## Mg4 O5 V1 in I4/m, No. 87
r2SCAN results
largest atomic moment: 2.17 μB
magnetisation: 0.00 T
lead of parallel spins over the best other order: -52 meV per magnetic atom

## Co7 Fe3 in P4/mmm, No. 123
r2SCAN results
largest atomic moment: 3.06 μB
magnetisation: 2.27 T
size of the spin polarisation at Fermi level: 50 %
lead of parallel spins over the best other order: 122 meV per magnetic atom
expt.: Co7 Fe3 (Im-3m): saturation magnetisation 1.933 T (298 K)

## O4 Ti1 V2 in Fd-3m, No. 227
r2SCAN results
largest atomic moment: 2.01 μB
magnetisation: 0.00 T
lead of parallel spins over the best other order: -266 meV per magnetic atom

## Cs2 Cu1 F6 K1 in Fm-3m, No. 225
r2SCAN+U results
largest atomic moment: 1.23 μB
magnetisation: 0.00 T
lead of parallel spins over the best other order: -1 meV per magnetic atom

## Li$_2$FeSiO$_4$ (lithium iron silicate) in Pmn2$_1$, No. 31
r2SCAN results
largest atomic moment: 3.26 μB
magnetisation: 0.00 T
lead of parallel spins over the best other order: -7 meV per magnetic atom

## PrY3Zn2 in P4/mmm
r2SCAN results
remark: 4f moments left out
largest atomic moment: 0.12 μB
magnetisation: 0.00 T
size of the spin polarisation at Fermi level: 0.00 %
lead of parallel spins over the best other order: -18 meV per magnetic atom

## CoIr in P-6m2
r2SCAN results
largest atomic moment: 2.16 μB
magnetisation: 1.17 T
size of the spin polarisation at Fermi level: 43 %
lead of parallel spins over the best other order: 47 meV per magnetic atom

## K4RuO5 in C2
r2SCAN results
largest atomic moment: 0.87 μB
magnetisation: 0.00 T

## Cr1 Mg1 O7 P2 in C2, No. 5
HSE06 results
remark: the magnetic order is undecided
largest atomic moment: 3.21 μB
magnetisation: 0.00 T
lead of parallel spins over the best other order: -1 meV per magnetic atom

## Ga4V2O9 in P-3c1
r2SCAN+U results
largest atomic moment: 1.53 μB
magnetisation: 0.00 T
lead of parallel spins over the best other order: -3 meV per magnetic atom

## Mg3 Mn1 Rh4 in Im-3m, No. 229
r2SCAN results
largest atomic moment: 3.79 μB
magnetisation: 0.00 T
size of the spin polarisation at Fermi level: 0.00 %
lead of parallel spins over the best other order: -63 meV per magnetic atom

## F6 Mg2 Mn1 in P-31m, No. 162
r2SCAN+U+rVV10 results
remark: the magnetic order is undecided
largest atomic moment: 4.31 μB
magnetisation: 0.00 T
lead of parallel spins over the best other order: 0.0 meV per magnetic atom

## Fe5Ni in P-3m1
r2SCAN results
largest atomic moment: 2.96 μB
magnetisation: 2.44 T
size of the spin polarisation at Fermi level: 34 %
lead of parallel spins over the best other order: 210 meV per magnetic atom

## Mg3Ru2O9 in P-1
r2SCAN results
largest atomic moment: 0.79 μB
magnetisation: 0.00 T
lead of parallel spins over the best other order: -32 meV per magnetic atom

## Cu2Ti3V(PO4)6 in P1
r2SCAN+U results
remark: the magnetic order is undecided
largest atomic moment: 1.43 μB
magnetisation: 0.03 T
size of the spin polarisation at Fermi level: 100 %
lead of parallel spins over the best other order: 3 meV per magnetic atom

## β-ferric molybdate
r2SCAN+U+rVV10 results
largest atomic moment: 4.02 μB
magnetisation: 0.00 T
lead of parallel spins over the best other order: -8 meV per magnetic atom
expt.: Fe2Mo3O12 (monoclinic, P21/c): ordered moment 4.34 μB (for Fe, 2 K, average over the Fe sites, powder neutron diffraction)